DFT results

B2PN (P-4m2) was studied in DFT-PBE (remark: without LO-TO splitting), where its highest-frequency Γ mode without LO–TO splitting equals 897 cm^-1.